Simulation summary

formula, symmetry, functional, result
Sr4Pt, Pm-3m, DFT (r2SCAN), ΔHf -0.44 eV atom⁻¹
Cu2Zn7, P-31m, DFT (r2SCAN), average QTAIM atomic volume of Cu 13.0 Å^3; average QTAIM atomic volume of Zn 13.3 Å^3
Mg5Hg3, P63/mcm, DFT (r2SCAN), "ε″ (interband, 0.5 eV) 137; ε″ (interband, 0.75 eV) 122; ε″ (interband, 1 eV) 59; ε″ (interband, 1.25 eV) 39; ε″ (interband, 1.5 eV) 30; ε″ (interband, 2 eV) 20"
VFe4Ga, C2/m, DFT (r2SCAN), Fe–Fe nearest-neighbor distance 2.46 Å; NN V–Fe separation 2.50 Å; NN Fe–Ga separation 2.55 Å
Ca2RhP, Amm2, DFT (r2SCAN), product of resistivity and electron mean free path along the least favourable axis 97.4 ×10⁻¹⁶ Ω m²
Mg2Pd3Cu3, Pmmm, DFT (r2SCAN), elastic stiffness C11 182 GPa; elastic stiffness C12 94.2 GPa; elastic stiffness C13 117 GPa; elastic stiffness C22 189 GPa; elastic stiffness C23 114 GPa; elastic stiffness C33 154 GPa
Zr4Fe7Ge6, Im-3m, DFT (r2SCAN), Zr 4d orbital occupancy per atom 3.2; EF-referenced center of mass of the occupied Zr 4d partial DOS -2.45 eV; Fe 3d orbital occupancy per atom 6.8; EF-referenced center of mass of the occupied Fe 3d partial DOS -2.32 eV; Ge 4s orbital occupancy per atom 1.4; EF-referenced center of mass of the occupied Ge 4s partial DOS -9.30 eV
PdAl4Ge, I4_1/amd, DFT (r2SCAN), real part of the dielectric function at 633 nm 17; imaginary part of the dielectric constant at a wavelength of 633 nm 34
BaZrS3, Pm-3m, r2SCAN+rVV10 shifted to the HSE06 gap, direct optical absorption coefficient α at λ = 589 nm 11 per μm; ideal solar cell efficiency for a 0.5 μm thick absorber with direct absorption only 19.2 %
Fr2MnBr5, I4mm, r2SCAN+U+rVV10, NN Mn–Br separation 2.48 Å; NN Fr–Br separation 3.77 Å
LaPdAlN, P4/nmm, DFT (r2SCAN), CIELAB lightness L* 61; colour parameter a* 1; b* value 5; C* (CIELAB color) 5
BaCaGa, C2/m, DFT (r2SCAN), CIELAB lightness L* 77; colour parameter a* 2; b* value 4; C* (CIELAB color) 4